First-principles data

## a-Al<sub>2</sub>O<sub>3</sub> with a surface OH coverage of 7.2 per nm², MoCl5 adsorbed on a full inhibitor layer of bis(dimethylamino)dimethylsilane (bound by SiMe2(NMe2)2 + H* → SiC4H12N* + C2H7N; 1.8 per nm²), less one molecule per cell,, 1.11 nm² cell
transition-state theory on r2SCAN+rVV10 results
remark: not checked against measurements; one patch of a glass that a learned potential made; the slab has a lower form; with estimated vibrations
molecular desorption activation energy from the local Arrhenius slope at 400 °C: 1.72 eV
base-10 logarithm of the Arrhenius A factor for non-dissociative desorption in s⁻¹ at 400 °C: 17.9
base-10 logarithm of the rate constant for desorption of the intact molecule in s⁻¹ at 250 °C: 1.4
base-10 logarithm of the rate constant for desorption of the intact molecule in s⁻¹ at 400 °C: 5.1
base-10 logarithm of the rate constant for desorption of the intact molecule in s⁻¹ at 550 °C: 7.4

## H/O/TiN(111) with a full O layer on the next-layer N sites and an H:O ratio of 1:3, H sitting on O, MoCl5 adsorbed on a full inhibitor layer of trimethoxy(propyl)silane (bound by Si(nPr)(OMe)3 + H* → SiC5H13O2* + CH4O; 1.8 per nm²), less one molecule per cell,, 1.62 nm² cell
transition-state theory on optB88-vdW//r2SCAN+rVV10 results
remark: not checked against measurements; each molecule is taken to wait as the bound ion; the adsorbed precursor is ionized, so this holds only at about one per cell; with estimated vibrations
molecular desorption activation energy from the local Arrhenius slope at 400 °C: 2.09 eV
base-10 logarithm of the rate constant for desorption of the intact molecule in s⁻¹ at 250 °C: -3.4
base-10 logarithm of the rate constant for desorption of the intact molecule in s⁻¹ at 400 °C: 1.2
base-10 logarithm of the rate constant for desorption of the intact molecule in s⁻¹ at 550 °C: 4.0

## bare W(110), HfCl4 adsorbed on a full inhibitor layer of pentanenitrile (bound by BuCN → C5H8N* + ½ H2; 2.7 per nm²), 1.48 nm² cell
transition-state theory on optB88-vdW//r2SCAN+rVV10 results
remark: not checked against measurements; it binds more strongly between the inhibitors; rates may be too high at low temperature; with estimated vibrations
molecular desorption activation energy from the local Arrhenius slope at 250 °C: 0.51 eV
base-10 logarithm of the rate constant for desorption of the intact molecule in s⁻¹ at 150 °C: 10.4
base-10 logarithm of the rate constant for desorption of the intact molecule in s⁻¹ at 250 °C: 11.5
base-10 logarithm of the rate constant for desorption of the intact molecule in s⁻¹ at 350 °C: 12.3

## amorphous HfO2 with 6.7 OH per nm², butylamine adsorbed, 1.19 nm² cell
transition-state theory on r2SCAN+rVV10 results
remark: not checked against measurements; one patch of a glass that a learned potential made
molecular desorption activation energy from the local Arrhenius slope at 250 °C: 1.38 eV
base-10 logarithm of the Arrhenius A factor for non-dissociative desorption in s⁻¹ at 250 °C: 18.2
base-10 logarithm of the rate constant for desorption of the intact molecule in s⁻¹ at 150 °C: 1.8
base-10 logarithm of the rate constant for desorption of the intact molecule in s⁻¹ at 250 °C: 5.0
base-10 logarithm of the rate constant for desorption of the intact molecule in s⁻¹ at 350 °C: 7.1
base-10 logarithm of the rate constant for desorption of the intact molecule in s⁻¹ at 450 °C: 8.6

## non-crystalline Si<sub>3</sub>N<sub>4</sub> with 4.3 surface NH<sub>2</sub> and 4.3 surface NH per square nanometer, MoO2Cl2 adsorbed on a full inhibitor layer of CF3COOH (bound by CF3COOH + NH2* → C2O2F3* + NH3; 3.4 per nm²), less one molecule per cell,, 1.16 nm² cell
transition-state theory on HSE06-D3(BJ)//r2SCAN+rVV10 results
remark: not checked against measurements; one patch of a glass that a learned potential made; the slab has a lower form; with estimated vibrations
molecular desorption activation energy from the local Arrhenius slope at 400 °C: 1.02 eV
base-10 logarithm of the rate constant for desorption of the intact molecule in s⁻¹ at 250 °C: 8.1
base-10 logarithm of the rate constant for desorption of the intact molecule in s⁻¹ at 400 °C: 10.3
base-10 logarithm of the rate constant for desorption of the intact molecule in s⁻¹ at 550 °C: 11.7

## a-Ta<sub>2</sub>O<sub>5</sub> with a surface OH coverage of 4.7 per nm², bis(cyclopentadienyl)dimethylhafnium adsorbed, 1.27 nm² cell
transition-state theory on r2SCAN+rVV10 results
remark: not checked against measurements; one patch of a glass that a learned potential made; the slab has a lower form
molecular desorption activation energy from the local Arrhenius slope at 250 °C: 1.25 eV
base-10 logarithm of the Arrhenius A factor for non-dissociative desorption in s⁻¹ at 250 °C: 18.7
base-10 logarithm of the rate constant for desorption of the intact molecule in s⁻¹ at 150 °C: 3.7
base-10 logarithm of the rate constant for desorption of the intact molecule in s⁻¹ at 250 °C: 6.6
base-10 logarithm of the rate constant for desorption of the intact molecule in s⁻¹ at 350 °C: 8.5
base-10 logarithm of the rate constant for desorption of the intact molecule in s⁻¹ at 450 °C: 9.9

## bare Ru(0001), dichlorobis(cyclopentadienyl)hafnium adsorbed on a full inhibitor layer of aniline (bound by aniline → C6H6N* + ½ H2; 1.9 per nm²), 1.57 nm² cell
transition-state theory on rev-vdW-DF2//r2SCAN+rVV10 results
remark: not checked against measurements; with estimated vibrations
molecular desorption activation energy from the local Arrhenius slope at 250 °C: 0.91 eV
base-10 logarithm of the rate constant for desorption of the intact molecule in s⁻¹ at 150 °C: 7.7
base-10 logarithm of the rate constant for desorption of the intact molecule in s⁻¹ at 250 °C: 9.8
base-10 logarithm of the rate constant for desorption of the intact molecule in s⁻¹ at 350 °C: 11.2

## a-SiO<sub>2</sub> with a surface OH coverage of 4.1 per nm², bis(cyclopentadienyl)cobalt adsorbed, 1.45 nm² cell
transition-state theory on r2SCAN+rVV10 results
remark: not checked against measurements; one patch of a glass that a learned potential made; the slab has a lower form
molecular desorption activation energy from the local Arrhenius slope at 250 °C: 0.78 eV
base-10 logarithm of the Arrhenius A factor for non-dissociative desorption in s⁻¹ at 250 °C: 17.0
base-10 logarithm of the rate constant for desorption of the intact molecule in s⁻¹ at 150 °C: 7.7
base-10 logarithm of the rate constant for desorption of the intact molecule in s⁻¹ at 250 °C: 9.5
base-10 logarithm of the rate constant for desorption of the intact molecule in s⁻¹ at 350 °C: 10.7
base-10 logarithm of the rate constant for desorption of the intact molecule in s⁻¹ at 450 °C: 11.6